| Crystal | Symmetry | Case | Theory | Remark | Result |
|---|---|---|---|---|---|
| low quartz (SiO₂) | - | (Sn_Si + F_O) complex, charge +1, C1 symmetry, local vibrational mode: the only one, mainly a stretch of Si-F, in a phonon gap | r2SCAN meta-GGA | its lab check passed, but had no case like this; may lie within the host's longitudinal optical band | harmonic vibrational frequency 904 1/cm; wavenumber ν̃ in the harmonic approximation (Si-30 replacing one Si-28 atom 1.59 Å away from the defect's F) 891 1/cm |
| diamond cubic Si | Fd-3m | C on Si's site next to Pt on Si's site, charge -1, Cs but nearly C3v symmetry, local vibrational mode: the 2nd highest of 2 | RPBE at r2SCAN's lattice | - | ω_harm (64-site cell, 1 k-point) 669 1/cm |
| amorphous Al₂O₃ surface with 7.2 OH groups per nm² | - | band of the O-H stretch of hydrogen-bonded OH bonded to two Al (one mode per cell), supercell cross-section 1.1 nm² | r2SCAN+rVV10 | such values missed their lab check in r2SCAN+rVV10; one small patch, and a learned potential made the glass | harmonic frequency 3428 1/cm; harmonic frequency with H replaced by D 2499 1/cm |
| β-Si₃N₄(0001) covered with NH₂ (6.0 nm⁻²) and NH (6.0 nm⁻²) | - | band of the N-H stretch of weakly hydrogen-bonded NH bonded to two Si (one mode per cell) at the reacting site before the step N-MoF5* + NH3 → N-MoF4(NH2)* + HF (earlier: MoF6 binds at N-H and loses F as HF; one surface proton had also moved), supercell cross-section 1.5 nm² | rev-vdW-DF2 | such values missed their lab check in r2SCAN+rVV10 | harmonic frequency 3223 1/cm |